DFT results

## a-InGaZnO4 at a low density of 5.24 g/cm³, Ga atom (bonded to 4 O; 3.47 Å from the defect) at an O vacancy holding one H (charge +1; as H on metal; the missing O was bonded to 2 In and 2 Zn; nearest metals In at 2.2 Å, Zn at 2.3 Å, Zn at 3.2 Å, In at 3.3 Å and Ga at 3.5 Å)
LAK on r2SCAN geometries results
remark: such values missed their lab check; a learned potential made the glass; includes a lasting rearrangement of the glass
quadrupole coupling C_Q of ⁷¹Ga: 16.9 MHz